Task: estimate the PBEsol on r2SCAN+rVV10 geometries result for CaTiO3 with the perovskite structure ((001) film clamped to the lattice of SrMoO3, space group Pmn21, pseudocubic axes a ≤ b) (remark: this method missed its lab check).
Answer: a-axis high-frequency permittivity ε_∞ 5.33, electronic dielectric constant ε_∞ along b 5.33 and optical-frequency dielectric constant for E ∥ c 5.82

Q: What does RPBE//rev-vdW-DF2 give for AlHF2(a) → AlF2(a) + H(a) on the Al-terminated (110) face of Al3Ti?
A: The forward activation barrier from the adsorbed reactant is 0.35 eV and the energy of the activated complex relative to the reactant in the gas phase is -0.98 eV.

Q: What does r2SCAN meta-GGA give for amorphous gallium zinc oxide (1:1 Ga:Zn) with one O replaced by N (at an O site originally bonded to Ga at 1.83 Å, Ga at 1.88 Å, Zn at 1.99 Å, Fermi level at the conduction band minimum, against ½N2 and ½O2) (remark: a learned potential made the glass; not checked against measurements, and a related check on crystals missed; one site in one model)?
A: The charged-state formation energy (q = +1) is 5.48 eV and the charged-state formation energy (q = -1) is 3.42 eV.

Task: estimate the r2SCAN+rVV10 result for wurtzite AlN with Be on 4.17% of the cation sites and Zr on 4.17% of the cation sites (stress-free, one quasi-random Al44Be2Zr2N48 cell).
Answer: volume per cation site 20.91 Å3, c/a axial ratio 1.594 and ⟨u⟩ 0.3827

Q: What does RPBE on rescaled r2SCAN geometries give for decohesion at a (111) layer of palladium atoms substituting for copper in Cu (Fm-3m) (4.52 Pd per nm² or 1 per 4 primitive cells of the plane, neutral cell, cut between atomic planes 2.06 Å apart) (remark: the same calculation in r2SCAN missed its lab check)?
A: The change in relaxed ideal work of fracture per Pd atom (energy at the new surface minus that in the bulk, negative if embrittling) is -0.08 eV and the relative change in relaxed work of separation with respect to the pure crystal is -2.5 %.

Task: estimate the transition-state theory on optB88-vdW//r2SCAN+rVV10 result for MoCl5 adsorbed on a full inhibitor layer of acetic acid (bound by AcOH + NH2* → C2H3O2* + NH3; 4.3 per nm²) on amorphous Si3N4 with 4.3 NH2 and 4.3 NH per nm² (1.16 nm² cell) (remark: not checked against measurements; one patch of a glass that a learned potential made; the slab has a lower form; with estimated vibrations).
Answer: Arrhenius E_a for molecular desorption at 400 °C 0.84 eV, decadic logarithm of the molecular desorption rate constant in s⁻¹ at 250 °C 10.9 and decadic logarithm of the molecular desorption rate constant in s⁻¹ at 400 °C 12.7

Q: What does DD-r2SCAN give for Si on Hf's site in monoclinic HfO2 (P21/c) (net spin 0 μB at charge 0 and 1 μB at charge -1, in a metastable form at charge 0)?
A: The ΔQ (0/-1) is 6.62 amu^½ Å and the largest atomic displacement between the 0 and -1 charge states is 0.73 Å.

Q: What does r2SCAN (VASP) give for substitutional Ge on the C site at the (4,1) stacking fault on the (0001) plane in SiC (P6_3mc) (4H polytype, Zhdanov numbers counted towards the Si face, charge 0)?
A: The defect relaxation volume away from the fault, in the bulk-like region is 16.8 Å3.

Task: estimate the PBE0-D3(BJ) result for the gas-phase reaction RuCp2 + HF → RuCpF + CpH (remark: not checked against measurements; the saddle lies below the separated products; the barrier from the reactants' complex may be much higher).
Answer: enthalpy of activation, ΔH‡, at T = 298 K for a single step, with separated reactants as the zero of enthalpy 174.3 kJ mol⁻¹ and entropy of activation at 298 K and 1 bar (elementary step, from separated reactants) -109 J/(mol K)

Q: What does RPBE//r2SCAN+rVV10 give for the reaction Al(HCOO)2* + F* + HCOOH(g) → Al(HCOO)3* + HF(g) at a top Al atom (originally bonded to 4 F and 2 O) on amorphous AlOF (a-AlOF) (in a rebuilt form of the surface, 1.39 nm² cell) (remark: not checked against measurements; a state may be metastable; one site of one small amorphous model)?
A: The ΔE_uptake of the ligand is 1.25 eV.

Q: What does HSE06 hybrid DFT give for F on O's site next to interstitial H in wurtzite BeO (P63mc) (in its lowest form at each charge) (remark: not checked against measurements)?
A: The Ω_rel for q = -2 with E_F at the valence-band maximum is 15.3 Å3, the relaxation volume in charge state -2 with the Fermi level at the conduction band minimum is -0.7 Å3, the linear strain dependence of the formation energy under in-plane biaxial tension on (001), defect charge -2, Fermi level pinned at the valence band edge is -275 meV/%, the minimum ∂E_form/∂ε over orientations, uniaxial tension along [100] with lateral relaxation, charge state -2, Fermi level at E_v is -107 meV/% and the max ∂E_form/∂ε for [100] uniaxial stress, tension positive, maximum taken over orientations, charge state q = -2, ε_F = VBM is -96 meV/%.

Task: estimate the ωB97M-V//r2SCAN+rVV10 result for the etch step *ZrF + HF(g) → *ZrF-F + H (on 1 O) (HF splitting its H-F bond; once the site has reacted with 1 HF) on bare m-ZrO2(-111) surface (1.33 nm² cell) (remark: not checked against measurements; a higher saddle may lie on the way; the saddle covers only a later part of the step).
Answer: activation energy from the initial state 0.06 eV, transition state energy with respect to the separated reactants -1.45 eV and effective activation energy E_a,eff (largest uphill climb from any state to a later one) 0.06 eV

Task: estimate the r2SCAN+rVV10 + transition-state theory with a kT/h prefactor result for a Si DB (back bonds: 2 Ge, 1 Si) near the HfO2/SiO2/Si0.75Ge0.25(001) interface (Si0.75Ge0.25 pseudomorphic to Si) (0.6 Å into the Si0.75Ge0.25 from interface 4, the lower (001) face of Si0.75Ge0.25 against SiO2, total charge 0, reaction: Si-F + H2O → Si-OH + HF) (remark: one path at one site in one model; not checked against measurements).
Answer: lg(k_f/s⁻¹), ZPE-corrected, at 125 °C -6.1, lg(k_f/s⁻¹), ZPE-corrected, at 400 °C 1.9, log10(k_reverse [s⁻¹]) at 125 °C, incl. ZPE -3.1 and log10(k_reverse [s⁻¹]) at 400 °C, incl. ZPE 3.7

Q: What does r2SCAN+rVV10 give for a complex of Mo-site vanadium and a neighboring hydrogen adatom in freestanding single-layer 2H-MoTe2 (remark: the same atoms are lower as another defect; not checked against measurements)?
A: The formation energy when neutral (from bcc V, H2 gas and bcc Mo) is 0.59 eV.

Q: What does B2GP-PLYP-D3(BJ)//ωB97X-D3(BJ) give for the gas-phase dissociative electron attachment e⁻ + Ga(NMe2)3 → Ga(NMe2)2 + NMe2⁻ (remark: not checked against measurements)?
A: The thermodynamic energy threshold E_thr at 0 K is 2.75 eV.

Task: estimate the HSE06 on r2SCAN geometries result for an O atom (neighbours Ga at 1.87 Å (which has 4 O), Zn at 1.97 Å (4 O), Zn at 2.18 Å (3 O), In at 2.18 Å (4 O); 2.68 Å from the defect) at an O vacancy holding one H (charge 0; as H on metal; the missing O was bonded to 1 In and 3 Zn; nearest metals Zn at 1.7 Å, Zn at 1.9 Å, Zn at 2.6 Å, In at 2.7 Å and Ga at 3.2 Å) in amorphous InGaZnO4 (remark: a learned potential made the glass; this form is never the stable one in HSE06).
Answer: l = 0 component of the spin population in the atom's PAW augmentation sphere 0.008 electrons and p spin population ρ_p inside the atom's PAW sphere 0.057 electrons